Simulation summary

- rhombohedral CoPd2Pt4 (R3m): PBEsol net spin moment 0.4 μB per atom
- tetragonal BaSrMnZn2As2O2 (I4mm): r2SCAN net spin moment 0.5 μB per atom